DFT results

[LDA on r²SCAN+rVV10 geometries] unsupported (100) nanosheet comprising 6 cationic layers of orthorhombic Pca21-HfO2, polar axis c, 1×2 cell, bare, doped with 1 Al for Hf and 1 interstitial H per 51 Å² cell, dopants in the outermost cation layer (remark: not checked against measurements; the doped film is only metastable): solution energy (taking up corundum and H2O and giving off monoclinic HfO2) = -1.170 eV per Al, change on doping in the vacuum-level step (face near the dopants minus far face) = -0.24 eV